Simulation summary

We ran RPBE on r2SCAN geometries on a Mo-on-Ni substitution in nickel disilicide [No. 225] (rich limits set by the pure elements or spontaneous vacancies, ignoring other compounds) (remark: not checked against measurements) and found that its solution energy (Ni-rich, Mo from bulk Mo) is 1.60 eV and its solution energy (Si-rich, Mo from bulk Mo) is 0.66 eV.
We ran HSE06 on r2SCAN geometries on an O atom (bonded to 1 Ga and 2 Zn; 1.56 Å from the defect) at interstitial H (charge +1; as a hydroxyl; nearest metals Zn at 2.3 Å, Zn at 2.5 Å, Ga at 2.6 Å, Zn at 2.8 Å and Zn at 2.9 Å) in Ga-Zn-O in the amorphous phase (Ga:Zn at. ratio 1:2) (remark: such values missed their lab check; a learned potential made the glass) and found that its quadrupole coupling C_Q of ¹⁷O is 3.44 MHz.
We ran HSE06 on r2SCAN geometries on a Zn atom (bonded to 3 O; 3.62 Å from the defect) at an O vacancy holding one H (charge +1; as H on metal; the missing O was bonded to 2 Ga and 1 Zn; nearest metals Ga at 1.7 Å, Zn at 2.1 Å, Ga at 2.4 Å, Zn at 3.5 Å and Zn at 3.6 Å) in amorphous In-Ga-Zn oxide (In:Ga:Zn = 1:1:2) (remark: such values missed their lab check; a learned potential made the glass) and found that its quadrupole coupling C_Q of ⁶⁷Zn is 53.9 MHz.
When the intermediate in the aqueous cleavage of the Ge-O bond of Ge(OH)3-OH by OH⁻ (3 further explicit waters, etchant at 1 mol/L, associative path; at this point: adduct) is calculated with B3LYP-D4/C-PCM, the Ge-O distance (bond to the leaving group) is 1.897 Å.